Q: What does TPSS give for ordered AgBr0.5Cl0.5 [P4/mmm, No. 123] (remark: doubtful: it includes the strain energy of another functional's geometry)?
A: The ΔE_mix vs. Fm-3m AgCl and Fm-3m AgBr is 5.573 meV atom⁻¹.